Formula & Space group & System & Theory & Remark & Result \\
\hline
cuprite red copper oxide & - & interstitial Ni (Ni_i) diffusion, path: the lowest for long-range travel, charge +1 & hybrid DFT (HSE06) & a rival form or path lies close; the supercell may bias an open shell's anisotropy; not checked against measurements & strain derivative of the migration barrier for biaxial strain in the (001) plane (tensile positive), minimum over orientations 12 meV/%; dE_m/dε for in-plane biaxial strain, (001) plane (ε > 0 in tension, max. over orientations) 19 meV/%; lowest (signed) strain coefficient of the migration energy among orientations, under uniaxial tension along [110] -9 meV/%; highest change in migration barrier per unit tensile strain over all orientations, uniaxial stress along [110] 17 meV/% \\
ZrSiO4 & I41/amd & Cu migration by the interstitial mechanism, path: the lowest for long-range travel along one line, charge +2 & DFT-PBEsol & the supercell may bias an open shell's anisotropy; not checked against measurements & ∂E_m/∂ε_biax in the (001) plane, tensile strain positive -20 meV/%; strain coefficient of the migration energy under uniaxial tension along [100] -9 meV/% \\